DFT results

crystal  space group  case  method  remark  result
solid C22H49N3Si3 (SMILES C[Si](C)(C)N(C(=NC1CCCCC1)N([Si](C)(C)C)[Si](C)(C)C)C1CCCCC1)  -  molecular crystal, space group P-1, 2 formula units per primitive cell  r2SCAN-D4//rev-vdW-DF2  the same calculation in rev-vdW-DF2 missed its lab check on differences between like compounds  sublimation energy at 0 K without ZPE 120.2 kJ/mol; ΔH_sub(298 K) 117.6 kJ/mol; D4 contribution to ΔE_sub (static) 92.0 kJ/mol
AlHMe2 adsorbed on bare Ru(0001)  -  coverage 0.99 per nm², intact  r2SCAN+rVV10  at best metastable, as a reacted form is lower in r2SCAN+rVV10  net charge of the adsorbed species by Bader partitioning 0.43 e; ΔΦ_ads -0.84 eV
Pca2_1 ZrO2 (011) slab in vacuum (6 cation layers)  -  polar axis [001], coverage of 3 H2O per 38 Å² on each face, with 1 H⁺ per 38 Å² shifted from the positive face to the negative face  LDA on r2SCAN+rVV10 geometries  not checked against measurements  surface energy per unit area (mean of both faces, relative to the crystal and free H2O at 0 K) -0.4 J m⁻²; E_rel w.r.t. monoclinic P21/c bulk and H2O(g) at 0 K -134.8 meV per cation; total energy of the corresponding bulk phase relative to the bulk m-phase (P21/c) 40.1 meV per cation
beta-Si3N4  P63/m  C on N's site next to C on Si's site, charge +2, C1 but nearly Cs symmetry, local vibrational mode: the highest of 3, shared by the defect's C and C  PBEsol at r2SCAN's lattice  -  ν_harm 1334 cm⁻¹